## Heusler LaCu2In (110) surface, LaCu2In termination above LaCu2In
r²SCAN results
work function: 2.93 eV

## BaGaSnH (P3m1), interstitial Ga
r²SCAN with HSE06 band edges results
remark: further charges may be stable
ZPL energy for electron capture by the +2 charge state: 0.61 eV
relaxation energy for electron capture in charge state +2: 0.19 eV
average phonon energy for electron capture in charge state +2: 59 meV
classical activation energy for non-radiative electron capture by a centre of charge +2: 0.24 eV
peak photon energy emitted if electron capture by the +2 charge state is radiative: 0.42 eV
emission bandwidth at 300 K for electron capture by a center of charge +2: 0.28 eV

## zinc-blende InP (F-43m), O on P's site next to a vacancy of In
HSE06 results
remark: O_P–v_In can rearrange into a lower defect; v_In(0) can rearrange into a lower defect; the host may rearrange around v_In(0); v_In can rearrange into a lower defect
complex binding energy (neutral pair from neutral constituents, isolated defects minus complex): 2.01 eV

## normal spinel MgIn2S4, In_Mg, at the defect's most favorable μ limit
r²SCAN with HSE06 band edges results
E_f(q = +1, EF = E_VBM): -2.04 eV
E_f(q = -1, EF = E_VBM): 3.02 eV

## O8 Ti3 Zn2 (P4_332), Vac_Ti, at the defect's most favorable μ limit
r²SCAN with HSE06 band edges results
formation energy (EF = Eg/2): 5.31 eV

## monoclinic HfO2 (P2_1/c), nearest-neighbor C_O–Sn_Hf pair
HSE06 results
M_tot (q = +4): 0 μ_B
M_tot (q = +2): 0 μ_B
M_tot (q = -2): 0 μ_B

## SbSiTe3 (R-3), (0001) surface, ending in 3 Te over Si, from the bulk band edges
HSE06 results
electron affinity: 3.92 eV

## Mo1 N3 Sr1 (P1), Vac_N, Wyck. 1a, frac. coords. 0.65 0.38 0.68
HSE06 results
ε(+1/+2) − Ev: 0.66 eV
Ec − ε(+1/+2): 0.77 eV
ε(0/+1) − Ev: 1.00 eV
Ec − ε(0/+1): 0.42 eV

## Cu1 La1 O8 W2 (P-1), neutral Vac_O, 2i site at (0.48, 0.83, 0.01), O-rich conditions
r²SCAN results
formation energy before geometry optimization: 5.35 eV
change in net magnetisation: 0.0 μ_B

## alpha-Al2O3 (R-3c), Ca on Al's site next to interstitial Cu
HSE06 results
remark: the host may rearrange around Ca_Al–Cu_i(-2); the host may rearrange around Cu_i(-1)
complex binding energy (Fermi energy at the conduction band edge, isolated defects minus complex): 0.36 eV

## CaYCuSe2S (Cmcm), (011) surface, ending in Cu over Se, from the bulk band edges
r²SCAN results
valence band maximum below the vacuum level: 5.63 eV

## Ca1 Mg1 P2 Se6 (R3)
HSE06 results
theoretical electronic band gap of a single layer: 3.10 eV